{"formula": "unsupported 6-cation-layer HfO₂ (-111) slab cleaved from the monoclinic P21/c phase", "case": "bare, doped with 2 La for Hf and 1 O vacancy per 44 Å² cell, dopants in the middle layers", "xc": "r2SCAN+rVV10", "remark": "not checked against measurements", "mean effective coordination number of La": 6.6, "mean bond length of La [Å]": 2.402, "mean Bader charge of La [e]": 2.12, "shortest distance from La to La [Å]": 3.61, "shortest distance from La to O vacancy [Å]": 1.61, "mean change in the bond vectors far from the dopants [Å]": 0.06}
{"formula": "Si", "case": "Hᵢ-C(Si), charge +1, atom: Si with 1 C at 1.98 Å and 3 Si at 2.36 to 2.41 Å, 2.0 Å from the defect", "xc": "r2SCAN ΔSCF", "remark": "such values missed their lab check; one k-point can split like atoms by about 0.3 eV; the frozen core may make Si's shifts 10 to 20% too large", "core-level Si 2p binding-energy shift (relative to the perfect crystal) [eV]": 0.80, "initial-state part of the Si 2p shift (relative to the perfect crystal) [eV]": 0.75, "final-state (screening) part of the Si 2p shift (relative to the perfect crystal) [eV]": 0.05}
{"formula": "low-density non-crystalline InGaZnO₄ (mass density 5.24 g/cm³)", "case": "O atom (bonded to 3 In and 1 Zn; 3.63 Å from the defect) at an O vacancy (charge 0; the missing O was bonded to 2 Ga and 1 Zn; nearest metals Zn at 1.5 Å, Ga at 1.5 Å, Ga at 2.6 Å, In at 3.3 Å and In at 3.8 Å)", "xc": "LAK on r2SCAN geometries", "remark": "such values missed their lab check; a learned potential made the glass; includes a lasting rearrangement of the glass", "quadrupole coupling C_Q of ¹⁷O [MHz]": 3.45}
{"formula": "anatase TiO₂:Y,Sb (1 Y and 1 Sb at Ti sites, 8-formula-unit cell)", "case": "lowest arrangement found, stress-free, space group P1", "xc": "r2SCAN+rVV10", "remark": "not checked against measurements", "share of O in the valence band edge": 0.97, "share of Ti in the conduction band edge": 0.97}
{"formula": "nitrogen-on-oxygen substitutional defect in amorphous indium-gallium-zinc oxide (In:Ga:Zn molar ratio of 1:2:1)", "case": "at an O site originally bonded to Ga at 1.95 Å, Ga at 1.98 Å, Zn at 2.03 Å, In at 2.16 Å", "xc": "r2SCAN meta-GGA", "remark": "a learned potential made the glass; not checked against measurements, and a related check on crystals missed; one site in one model", "transition level above valence band (+1/-1) [eV]": 0.94}
{"formula": "W (110), bare", "case": "reaction [S]* + AlMe2(OiPr) → Me* + [S]AlMe(OiPr)* (AlMe2(OiPr) = isopropoxodimethylaluminium) at a full inhibitor layer of butanethiol (bound by BuSH → C4H9* + S* + ½ H2; 2.7 per nm²), 1.48 nm² cell, gas at 10 Pa", "xc": "transition-state theory on optB88-vdW//r2SCAN+rVV10", "remark": "not checked against measurements; an unconfirmed saddle; the product can fall back, so it assumes a further step that takes 1 s; the separated products may be too high; with estimated vibrations", "log10 of the net rate per site in s⁻¹, ignoring competing reactions (150 °C)": -15.7, "log10 of the net rate per site in s⁻¹, ignoring competing reactions (250 °C)": -15.7, "log10 of the net rate per site in s⁻¹, ignoring competing reactions (350 °C)": -15.7}
{"formula": "Ga dangling bond (backed by three N) with added OH near the interface of Al2O3 on Al0.25Ga0.75N(0001)", "case": "0.8 Å into the Al0.25Ga0.75N from interface 1, the Ga face, (0001), of Al0.25Ga0.75N against Al2O3", "xc": "r2SCAN meta-GGA", "remark": "one site in one model; the site was built around H, so may be tight; a lower structure may be missing; the passivant also bonds to other atoms; not checked against measurements", "binding energy (positive if bound) relative to a free OH radical (charge 0 before and after) [eV]": 4.47, "binding energy (positive if bound) relative to a free OH radical (Fermi level at the VBM of Al0.25Ga0.75N) [eV]": 2.16, "binding energy (positive if bound) relative to a free OH radical (Fermi level at mid-gap of Al0.25Ga0.75N) [eV]": 3.61, "binding energy (positive if bound) relative to a free OH radical (Fermi level at the CBM of Al0.25Ga0.75N) [eV]": 4.39}
{"formula": "atomic F adsorbed on bare tetragonal W2N(001), of the β-Mo2N type", "case": "coverage 0.68 per nm²", "xc": "RPBE", "remark": "the clean slab may have lower forms; the surface is metastable, as it has a lower form; a bond of the surface opens", "shortest bond from adsorbate F to surface W [Å]": 1.96}
{"formula": "Ru (0001), bare", "case": "reaction Ru(acac)2(CO)2 → Ru(acac)(CO)2* + acac* (Ru(acac)2(CO)2 = bis(acetylacetonato)dicarbonylruthenium), 1.57 nm² cell", "xc": "optB88-vdW//r2SCAN+rVV10", "remark": "r2SCAN+rVV10 missed its lab check on barriers; a higher saddle may lie on the way; crowded by its periodic images", "transition-state energy (relative to the separated reactants) [eV]": -2.61}
{"formula": "ferroelectric orthorhombic HfO₂", "case": "N(O)-F(O), in its lowest form at each charge", "xc": "HSE06 hybrid DFT", "remark": "not checked against measurements", "change in formation energy at a hydrostatic volume change of -1.5% (charge 0) [meV]": 49, "change in formation energy at a hydrostatic volume change of +1.5% (charge 0) [meV]": -46, "change in formation energy at -2% biaxial strain in the (001) plane (charge 0) [meV]": 56, "change in formation energy at +2% biaxial strain in the (001) plane (charge 0) [meV]": -40, "change in formation energy at -1% strain under uniaxial stress along [100] (charge 0) [meV]": 0, "change in formation energy at +1% strain under uniaxial stress along [100] (charge 0) [meV]": 3}
{"formula": "reactant complex of the gas-phase abstraction Pt(CH3)2(cod) + H → Pt(cyclo[CH2CH2CHCHCH2CHCHCH])(CH3)2 + H2", "case": "doublet; cod: 1,5-cyclooctadiene", "xc": "PBE0-D3(BJ)//ωB97X-D3(BJ)", "remark": "not checked against measurements", "enthalpy at 298 K relative to the separated reactants [kJ/mol]": -92.4}
{"formula": "wurtzite BeO", "sg": "P63mc", "case": "Ta on Be's site", "xc": "HSE06 hybrid DFT", "distance from the Ta atom to its nearest neighbour, O (charge -4) [Å]": 2.00, "displacement of the Ta atom from the lattice site (charge -4) [Å]": 0.47}